First-principles data

When NaCu15Zn8Sn8S32 (P-4) is calculated with r2SCANh, the computed band gap is 1.1 eV.

We ran DFT-r2SCAN on Ca6SiO8 (Fm-3m) and found that its computed band gap is 3.2 eV.

We ran DFT-HSE06 on Sc₂Sr₃O₅Cl₂ (I4/mmm) and found that its computed band gap is 5.8 eV.

We ran DFT-r2SCAN on SnIn₄Mg₂Na₈GeTeSe₄S₁₁ (P1) and found that its computed band gap is 0.3 eV.

We ran DFT-r2SCAN on Li₃SbO₄ (lithium orthoantimonate) (P2/c) and found that its computed band gap is 4.1 eV.

We ran DFT-r2SCAN on AgF (P63/mmc) and found that its computed band gap is 0.2 eV. When AgF (phase not stated) is measured, the band gap is 2.8 eV (single crystal, indirect).

We ran r2SCANh on Mg₆Nb₅O₂₁P (P1) and found that its computed band gap is 4.9 eV.

We ran DD-r2SCANH with spin-orbit coupling on AgYBaSe₃ (Cmcm) and found that its computed band gap is 2.4 eV.

We ran DFT-HSE06 on HgCuTeI (Pna2₁) and found that its computed band gap is 1.7 eV.

When Zn₇Cu₁₆GeSi₈Te₁₆S₁₆ (P2) is calculated with r2SCANh, the computed band gap is 1.6 eV.

When CaSr₈BaSi₄Se₈ (R3̄m) is calculated with DFT-r2SCAN, the computed band gap is 0.0 eV.

When AgCu2TaS4 (P-42m) is calculated with DD-r2SCANH with spin-orbit coupling, the computed band gap is 3.2 eV.